| Compound | Space group | System | Method | Mean electron effective mass [m_e] |
|---|---|---|---|---|
| tungsten triselenide | P4/ncc | - | PBEsol | 0.32 |
| InCdScO4 | Imma | +3% uniaxial strain along [100] | LDA | 0.24 |
| berlinite (AlPO4) | P3121 | at 5 GPa | PBEsol | 0.48 |
| W2S3Se | - | sheet, -1.5% uniaxial strain along a shortest lattice vector | GFN1-xTB (tight binding) | 0.44 |